Simulation summary

According to r²SCAN+rVV10, a Ca3CuN2O(110) slab (#123) (7.4 Å film) has a γ_surf of 0.89 J/m^2.

At the r²SCAN+D3(BJ)-ATM level, the (010) surface of K2Ti2O5 (C2/m) (5.7 Å film) (remark: doubtful: it includes the strain energy of another functional's geometry) shows a γ_surf of 0.78 J/m^2.